| Formula | System | Method | Remark | Result |
|---|---|---|---|---|
| non-crystalline In-Ga oxide of metal composition In:Ga = 1:5 | Ga atom (with a share of the trapped electrons; neighbours O at 1.90, 1.95 and 2.04 Å; nearest metal In at 2.66 Å; 2.61 Å from the defect) at interstitial H (charge -1; as a hydroxyl; nearest metals Ga at 2.4 Å, Ga at 2.6 Å, Ga at 2.7 Å, Ga at 2.7 Å and Ga at 2.8 Å) | HSE06 on r²SCAN geometries | such values missed their lab check; a learned potential made the glass; metals trap two of the electrons, and in HSE06 such forms are almost never as stable as charge +1 | ⁷¹Ga quadrupolar coupling constant C_Q -36.6 MHz; electric field gradient asymmetry parameter 0.35 |
| amorphous form of Ga₂O₃ | Ga atom (bonded to 5 O at 1.81 to 2.14 Å), defect-free, melt-quenched sample 8 | HSE06 on r²SCAN geometries | such values missed their lab check; a learned potential made the glass | ⁷¹Ga quadrupolar coupling constant C_Q 22.5 MHz |
| non-crystalline Ga-Zn oxide of metal composition Ga:Zn = 5:1 | Ga atom (bonded to 5 O; to 4 O without the defect; 3.77 Å from the defect) at an O vacancy (charge 0; the missing O was bonded to 2 Ga and 1 Zn; nearest metals Ga at 1.3 Å, Zn at 1.8 Å, Ga at 2.4 Å, Ga at 2.9 Å and Zn at 3.5 Å) | HSE06 on r²SCAN geometries | such values missed their lab check; a learned potential made the glass | ⁷¹Ga quadrupolar coupling constant C_Q 14.5 MHz |
| amorphous 1:4:1 indium-gallium-zinc oxide | Ga atom (bonded to 4 O; to 5 O without the defect; 3.85 Å from the defect) at an O vacancy (charge +2; the missing O was bonded to 2 Ga and 2 Zn; nearest metals Ga at 2.0 Å, Zn at 2.4 Å, Ga at 2.8 Å, Zn at 2.9 Å and Zn at 3.3 Å) | LAK on r²SCAN geometries | such values missed their lab check; a learned potential made the glass | ⁷¹Ga quadrupolar coupling constant C_Q 18.7 MHz |
| non-crystalline Ga-Zn oxide of metal composition Ga:Zn = 2:1 | Ga atom (bonded to 4 O at 1.82 to 1.91 Å), defect-free, melt-quenched sample 3 | r²SCAN | such values missed their lab check; a learned potential made the glass | ⁷¹Ga quadrupolar coupling constant C_Q 23.9 MHz; electric field gradient asymmetry parameter 0.71 |
| amorphous 2:3:1 indium-gallium-zinc oxide | Ga atom (bonded to 6 O at 1.92 to 2.09 Å), defect-free, melt-quenched sample 4 | HSE06 on r²SCAN geometries | such values missed their lab check; a learned potential made the glass | ⁷¹Ga quadrupolar coupling constant C_Q -11.7 MHz |
| non-crystalline In-Ga oxide of metal composition In:Ga = 1:2 | Ga atom (bonded to 5 O; 3.58 Å from the defect) at interstitial H (charge -1; as H on metal; nearest metals Ga at 1.7 Å, Ga at 1.9 Å, In at 3.3 Å, Ga at 3.4 Å and Ga at 3.4 Å) | r²SCAN | such values missed their lab check; a learned potential made the glass; usually not the lowest form at this charge | ⁷¹Ga quadrupolar coupling constant C_Q 19.5 MHz; electric field gradient asymmetry parameter 0.57 |
| non-crystalline Ga-Zn oxide of metal composition Ga:Zn = 1:1 | Ga atom (bonded to 4 O; 3.83 Å from the defect) at an O vacancy holding one H (charge +1; as H on metal; the missing O was bonded to 1 Ga and 3 Zn; nearest metals Zn at 1.9 Å, Zn at 1.9 Å, Ga at 2.0 Å, Zn at 2.4 Å and Zn at 3.7 Å) | r²SCAN | such values missed their lab check; a learned potential made the glass | ⁷¹Ga quadrupolar coupling constant C_Q -14.3 MHz; electric field gradient asymmetry parameter 0.73 |